Calculated properties

Crystal, Symmetry, Case, Method, Result
FeRh2Ga3, P4/mmm, -, DFT (r2SCAN), density of states N(E) averaged over approximately EF ± 0.2 eV 0.295 states/eV per atom; shear modulus (VRH average) 99.68 GPa; VRH-averaged elastic modulus E 258.5 GPa; elastic stiffness coefficient c11 332.3 GPa; elastic stiffness coefficient c12 150.0 GPa; elastic stiffness coefficient c13 150.7 GPa
As4Te3, R-3m, under biaxial strain of +0.8% in the (0001) plane, DFT (PBEsol), density of states N(E) averaged over approximately EF ± 0.2 eV 0.108 states/eV per atom; energy relative to the unstrained structure 1.028 meV per atom; avg. in-plane stress (+ = tension) 0.830 GPa
NiCu9, Cm, -, GAM, density of states N(E) averaged over approximately EF ± 0.2 eV 0.365 states/eV per atom
Au2CoSn, P4/mmm, -, optB88-vdW+SOC, density of states N(E) averaged over approximately EF ± 0.2 eV 1.252 states/eV per atom; largest atomic spin magnetic moment 1.485 μ_B; magnitude of the largest atomic orbital magnetic moment 0.211 μ_B
MoNiAg2Al6, Amm2, -2% uniaxial strain along [100], MS-PBEl, density of states N(E) averaged over approximately EF ± 0.2 eV 0.313 states/eV per atom
BaSrRu2O6, Imm2, +1.5% uniaxial strain along [001], MS-PBEl, density of states N(E) averaged over approximately EF ± 0.2 eV 0.246 states/eV per atom; spin polarization around the Fermi energy -89.02 %; largest atomic spin magnetic moment 1.377 μ_B
Co2TaAl, P4/mmm, on the lattice of Ti2TaAl, DFT (r2SCAN), density of states N(E) averaged over approximately EF ± 0.2 eV 0.391 states/eV per atom; Fermi-surface average of vF 3.830 10⁵ m/s; spin polarization around the Fermi energy 42.03 %; shear modulus (VRH average) 47.36 GPa; VRH-averaged elastic modulus E 103.2 GPa; elastic stiffness coefficient c11 109.9 GPa
Pt2In, P63/mmc, -, WC, density of states N(E) averaged over approximately EF ± 0.2 eV 0.313 states/eV per atom